When TaC (phase not stated) is measured, the mean surface energy is 1.29 J/m² (1373 K). With DFT-r2SCAN, we obtain for the (110) surface of TaC (space group F-43m) (10.2 Å film) a γ_surf of 2.40 J m⁻².

With DFT (LDA), we obtain for the (100) surface of CaMoS2Cl (space group I-4m2) (5.7 Å film) an average nearest-neighbour interatomic distance of 2.397 Å, a geometric slab thickness excluding atomic radii of 6.622 Å and a minimum atomic pair distance r_min of 2.180 Å.

Calculations on WMo6 (space group R-3) with SevenNet-0 (machine-learned potential) yield a Voigt–Reuss–Hill shear modulus of 11.37 GPa, a Young's modulus (Voigt–Reuss–Hill average) of 33.62 GPa, an elastic tensor component C11 of 279.9 GPa, an elastic tensor component C12 of 244.2 GPa, an elastic tensor component C13 of 260.1 GPa and an elastic tensor component C33 of 266.3 GPa.

In the lab, undoped LiZnP (F-43m) shows a band gap of 2.04 eV (direct). Calculations on a neutral lithium antisite on the zinc site in Nowotny–Juza LiZnP (cell size N_atoms = 24) with DFT-r2SCAN yield a calculated largest energy gap near the Fermi level of 1.629 eV and a calculated HOMO-LUMO energy gap ΔEHL of 0.000 eV.

With r²SCAN+SOC, we obtain for a slab model of the (10-10) surface of TaN (approximately 7 Å thick, with V on the outermost Ta sites) an electronic density of states near the Fermi level (within about 0.2 eV) of 0.489 states/eV per atom.

With PBEsol+D3(BJ), we obtain for the neutral nitrogen vacancy in Al6C3N2 (space group R-3m) (pure-element reservoirs, 33-atom supercell) (remark: doubtful: it includes the strain energy of another functional's geometry) a formation enthalpy of 4.49 eV.

With r²SCANh+D4, we obtain for chlorine-site sulfur in ordered AcOBr0.5Cl0.5 (space group P4mm) (1 out of 4) a calculated largest energy gap near the Fermi level of 3.418 eV, a calculated HOMO-LUMO energy gap ΔEHL of 1.558 eV, a total magnetic moment per cell of 1 μB and a highest spin moment of any atom of 0.728 μB.

With DFT-PBE, we obtain for the (100) surface of SrGa4 (space group I4/mmm) (8.8 Å film) a work function Φ of 3.75 eV.

Calculations on the neutral hafnium vacancy (site 1 of 2) in TiHf2NbO8 (space group Pmmm) (cell size N_atoms = 36) with optB88-vdW yield an electronic density of states near the Fermi level (within about 0.4 eV) of 0.164 states/eV per atom.

Calculations on the (100) surface of LiAgF2 (space group Pmn21) (thickness t = 9.4 Å) with DFT-PBE yield an average nearest-neighbour interatomic distance of 1.955 Å, a geometric slab thickness excluding atomic radii of 7.968 Å and a minimum atomic pair distance r_min of 1.808 Å.

Calculations on HfZrW2N4O4 (space group Cm) with DFT-PBEsol yield an atomic volume of 13.8 Å³/atom.

With PET-OMAD-S (machine-learned potential), we obtain for ordered W0.5Mo0.5N (space group Pmm2) a bulk modulus B0 of 342 GPa.